DFT results

compound & system & theory & result \\
\hline
gas-phase abstraction Ru(cymene)(chd) + H → Ru(cyclo[C(C(CH3)2)CHCHC(CH3)CHCH])(chd) + H2 & chd: 1,3-cyclohexadiene, cymene: p-cymene & ωB97X-D3(BJ) & Hirshfeld charge of Ru in the first product 0.33 e; newly formed H–H bond length in the second product 0.76 Å; Mayer bond order between the two newly bonded H atoms of the second product 1.00 \\
the gas-phase abstraction Ru(C2H5)Cp(CO)2 + CH3 → Ru(CH3CH)Cp(CO)2 + CH4 & - & ωB97X-D3(BJ) & Hirshfeld charge of Ru in the first product 0.33 e; newly formed C–H bond distance in product 2 1.10 Å; BO_Mayer(C–H) of the new bond in product 2 1.00; Hirshfeld (stockholder) charge on the second product's C atom -0.17 e \\